First-principles data

When the reaction Ni(tmeda)(C2H5)Cl* + H* → Ni(tmeda)Cl* + C2H6* on Al/Ni-terminated NiAl(110) (tmeda: tetramethylethylenediamine) is calculated with harmonic transition-state theory on optB88-vdW//rev-vdW-DF2 (remark: the same calculation in rev-vdW-DF2 missed its lab check on barriers; further bonds break past the saddle), the log10 of the forward rate constant in s⁻¹ at 200 °C, per site at unit coverages is 5.2, the log10 of the forward rate constant in s⁻¹ at 300 °C, per site at unit coverages is 6.6, the log10 of the forward rate constant in s⁻¹ at 400 °C, per site at unit coverages is 7.7 and the log10 of the backward rate constant in site⁻¹ s⁻¹ at 300 °C and unit coverages is -7.6.
We ran harmonic transition-state theory on RPBE//rev-vdW-DF2 on CH₂CH₂OH(a) → CH₂CHOH(a) + H(a) on the Ru(0001) facet and found that its log10 of the forward rate coefficient in s⁻¹ at 200 °C is 8.2, its log10 of the forward rate coefficient in s⁻¹ at 300 °C is 9.0, its log10 of the forward rate coefficient in s⁻¹ at 400 °C is 9.6 and its log10 of the backward rate constant in site⁻¹ s⁻¹ at 300 °C and unit coverages is 6.0.